Task: estimate the PBEsol result for a thin (110)-oriented layer of BaZn (thickness ~11 Å, Ca replacing the outermost Ba atoms).
Answer: average nearest-neighbor distance 3.156 angstrom, height difference Δz between the highest and lowest atoms 7.959 angstrom and nearest-neighbor distance between a substituted site and the rest of the film 3.068 angstrom

Q: What does HSE12s give for ScAg$_{3}$As$_{2}$O$_{8}$ (C2/m)?
A: The calculated band gap is 3.03 eV.

Task: estimate the PBEsol result for Ca3Zn9In2Ga (Fmm2) (remark: doubtful: the cell and its end members may not have kept one structure).
Answer: alloy formation enthalpy from the I4mm parent compounds CaZn$_{3}$Ga and CaZn$_{3}$In 1.196 meV atom⁻¹

Q: What does r²SCAN+SOC give for ScZnIn (P-62m) (remark: doubtful: it includes the strain energy of another functional's geometry)?
A: The heat of formation is -0.42 eV atom⁻¹.

Q: What does r²SCAN+rVV10 give for the (110) surface plane of ZrRhAs (F$\bar{4}$3m) (film 8.5 angstroms in thickness)?
A: The valence band maximum below the vacuum level is 3.98 eV.

Task: estimate the PBEsol result for the (110) surface plane of CrFeCoGa (F$\bar{4}$3m) (film 6.0 angstroms in thickness) (remark: doubtful).
Answer: average nearest-neighbor distance 2.349 angstrom, slab thickness d between the centres of the outermost atoms 4.564 angstrom and smallest interatomic separation 2.299 angstrom

Q: What does LDA give for neutral $\mathrm{v_{C}}$ (next to 6 Ta) in HfTa$_{2}$VC$_{3}$ (R3m) (28-atom supercell)?
A: The DOS within ~0.4 eV of E$_{F}$ is 0.561 states/eV per atom.

Task: estimate the PBEsol result for neutral $\mathrm{Sn_{Se}}$ in a sheet of Pd$_{5}$SnSe$_{2}$ (32-atom supercell).
Answer: calculated energy gap between occupied and unoccupied states 0.000 eV